Q: What does MACE-MPA-0 (machine-learned potential) give for tetragonal Ga4PAsSb2 [#82]?
A: The E_form is -0.26 eV/atom.

Task: estimate the DFT (PBEsol) result for rhombohedral Pb3Si7 [#160].
Answer: E_form 0.37 eV/atom

Task: estimate the vdW-DF-cx result for monoclinic Pd2Ir2GeSi3 [#6] (remark: doubtful: it includes the strain energy of another functional's geometry).
Answer: E_form -0.58 eV/atom

Task: estimate the MACE-MPA-0 (machine-learned potential) result for hexagonal MoC (molybdenum monocarbide) [#194].
Answer: E_form -0.02 eV/atom
Experimentally, MoC (phase not stated) has a formation enthalpy of -28.5 kJ/mol, or -0.148 eV/atom (298.15 K).

Task: estimate the DFT (r2SCAN) result for cubic NbFeSb (niobium iron antimonide) [#216].
Answer: E_form -0.27 eV/atom

Q: What does DFT (PBE) give for tetragonal Zr2Ge2TeO [#99]?
A: The E_form is -0.98 eV/atom.

Q: What does DFT (r2SCAN) give for PtMoSeTe3 [P3m1] (remark: doubtful: it includes the strain energy of another functional's geometry)?
A: The E_form is -0.24 eV/atom.

Q: What does PBE+U give for hexagonal Rb3Mn2CoF9 [#194]?
A: The E_form is -2.89 eV/atom.